Computed values

Ba2SrMn2O8 (R-3m) / LDA+U (remark: doubtful: it includes the strain energy of another functional's geometry) / alloy formation enthalpy from the R-3m parent compounds Ba3Mn2O8 and Sr3Mn2O8 17.83 meV atom⁻¹
BaSr2Mn2O8 (barium strontium manganese oxide) (R3m) / DFT (PBEsol) (remark: doubtful: the cell and its end members may not have kept one structure) / alloy formation enthalpy from the R-3m parent compounds Ba3Mn2O8 and Sr3Mn2O8 15.06 meV atom⁻¹